We ran DFT (LDA) on a 2D sheet of BiSbTe3 (C2/m) (2 layers) and found that its valence band maximum below the vacuum level is 5.06 eV. We ran SevenNet-0 (machine-learned potential) on LaY3Al4O12 (lanthanum yttrium aluminum oxide) (Im-3m) and found that its highest Γ-point phonon frequency of the simulation cell is 788.5 cm-1. When H_{i} (q = 0) in potassium tetrafluoronickelate (K2NiF4) (Fmmm) (28-atom cell) is calculated with DFT-PBEsol (remark: doubtful), the total spin magnetic moment of the cell is 0.303 Bohr magnetons and the maximum spin magnetic moment on a single atom is 1.553 Bohr magnetons. When Ni (Fm-3m) is measured, the mean surface energy is 2.28 J/m². When the fcc nickel (111) surface (8.1 Å film) is calculated with DFT-PBE, the surface energy γ is 1.93 J/m^2. When S_{N} (site 2 of 2) in B3N2P (P3m1) (1 in 8) is calculated with GFN1-xTB (tight binding), the mean density of states in a window of roughly ±0.4 eV centred on EF is 0.117 states/eV per atom. When the (10-10) facet of HfMoP (hafnium molybdenum phosphide) (P-62m) (6.0 Å film) is calculated with DFT-PBE, the mean nearest-neighbour (NN) spacing is 2.559 Å, the film thickness (nucleus to nucleus) is 4.473 Å and the minimum distance between any two atoms is 2.417 Å. We ran DFT-r2SCAN on F_{B} (9-fold site) in Ta3B4 (tantalum boride) (Immm) (1 in 20) and found that its cell parameter a is 3.155 Å, its cell length b is 3.276 Å, its unit cell dimension c is 14.14 Å, its average distance from the dopant site to its 2 nearest neighbors is 2.161 Å and its lattice volume change on a per-atom basis is 1.382 %. When B_{C} in TiNbInC (titanium niobium indium carbide) (P-6m2) (1 in 8) is calculated with DFT-r2SCAN, the mean density of states in a window of roughly ±0.4 eV centred on EF is 0.374 states/eV per atom. When the intermetallic AgCu2Sn (100) surface (Ama2) (6.7 Å film) is calculated with PBEsol+D3(BJ), the workfunction is 4.59 eV. When the B2 FeCo (110) surface (Pm-3m) (4.0 Å film) is calculated with DFT-r2SCAN, the net magnetic moment μ is 2.35 μ_B/atom. We ran DFT-PBE on α-tin (remark: doubtful) and found that its mean density of states in a window of roughly ±0.2 eV centred on EF is 0.084 states/eV per atom. We ran MACE-MPA-0+D3(BJ) (machine-learned potential) on a neutral Te vacancy (next to 1 Mo and 2 W) in WMo3Se3S3Te2 (Pm) (24-atom cell, from the pure elements) and found that its ΔEf is 2.09 eV. Experimentally, GaS (P63/mmc) has an ionisation energy of 6.5 eV. We ran DFT (LDA) on a 2D sheet of β-gallium(II) sulfide (3 layers) and found that its valence band maximum below the vacuum level is 5.91 eV. When the Al5N2P2As (11-20) surface (R3m) (7.1 Å film) is calculated with DFT-PBEsol, the mean nearest-neighbour (NN) spacing is 2.101 Å, the film thickness (nucleus to nucleus) is 6.836 Å and the minimum distance between any two atoms is 1.811 Å. When GeSi2N4 (P21/m) is calculated with HSEsol, the calculated maximum gap around the Fermi energy is 5.231 eV and the calculated highest occupied to lowest unoccupied eigenvalue gap is 5.231 eV. Experiment gives FeB (Pnma) a saturation moment per atom of 0.56 μB (extrapolated to 0 K). We ran DFT-PBE on β-FeB (Pnma) and found that its net magnetic moment μ is 0.60 μ_B/atom. We ran DFT-PBEsol on Al_{Ge} in ordered Ge0.125Si0.875 (R3) (1 in 4) and found that its mean density of states in a window of roughly ±0.4 eV centred on EF is 0.146 states/eV per atom. As measured, BaSe (Fm-3m) has a = 6.589 Å (NaCl (B1) type) and a density of 5.02 g/cm³ (B1). When NaCl-type barium selenide is calculated with DFT-r2SCAN, the cell parameter a is 6.645 Å, the density ρ is 4.897 g/cm^3, the mean nearest-neighbour (NN) spacing is 3.322 Å and the minimum distance between any two atoms is 3.322 Å. When the CsSbO2 (001) surface (C2/c) (9.4 Å film) is calculated with BLYP+D3, the electron affinity is 1.56 eV. We ran DFT-r2SCAN on InAl2GaO6 (Cm) and found that its calculated band gap is 3.30 eV. We ran DFT-PBEsol on the (11-20) facet of iron palladium (FePd) (R-3m) (9.5 Å film) and found that its net magnetic moment μ is 1.65 μ_B/atom. We ran MACE-MPA-0 (machine-learned potential) on the (010) facet of TiIrO4 (titanium iridium oxide) (Cmmm) (6.5 Å film) and found that its surface energy γ is 0.57 J/m^2. We ran DFT-PBEsol on the (10-10) facet of germanium monotelluride (GeTe) (P63/mmc) (14.7 Å film) (remark: doubtful) and found that its mean density of states in a window of roughly ±0.2 eV centred on EF is 0.170 states/eV per atom. We ran DFT-PBEsol on hafnium (Hf) (Cmcm) and found that its mean density of states in a window of roughly ±0.4 eV centred on EF is 0.912 states/eV per atom. We ran DFT-PBEsol on Ni substituting for Li (site 2 of 3) in Li6O2ClBr (P4/mmm) (1 in 18) and found that its total spin magnetic moment of the cell is 1 Bohr magnetons and its maximum spin magnetic moment on a single atom is 0.707 Bohr magnetons. When the (100) facet of InGaTe5 (indium gallium telluride) (I-4) (4.0 Å film) is calculated with DFT (LDA) (remark: doubtful: it includes the strain energy of another functional's geometry), the surface energy γ is 0.35 J/m^2. When the L21 SnFe2Ti (110) surface (10.5 Å film) is calculated with DFT-PBEsol (remark: doubtful), the mean nearest-neighbour (NN) spacing is 2.482 Å, the film thickness (nucleus to nucleus) is 8.965 Å and the minimum distance between any two atoms is 2.380 Å. We ran DFT-PBEsol on InAlO3 (indium aluminum oxide) (R3c) and found that its calculated smallest direct gap is 2.450 eV. We ran DFT-r2SCAN on the zinc blende Si0.5Ge0.5 (110) surface (3.9 Å film, hydrogen-capped) and found that its nucleus-to-nucleus film thickness excluding hydrogen atoms is 1.919 Å and its minimum interatomic distance excluding H atoms is 2.378 Å. We ran DFT-r2SCAN on the ordered Ta0.5Nb0.5As2 (010) surface (Cm) (8.4 Å film) (remark: doubtful) and found that its workfunction is 4.65 eV. We ran DFT-PBE on Pt_{Ni} in CuAl2-type NiZr2 (12.5% Pt) and found that its mean density of states in a window of roughly ±0.4 eV centred on EF is 1.188 states/eV per atom. We ran DFT-PBEsol on the (110) facet of BYNO (Ba2YNbO6) (Fm-3m) (11.9 Å film) and found that its surface energy γ is 1.29 J/m^2.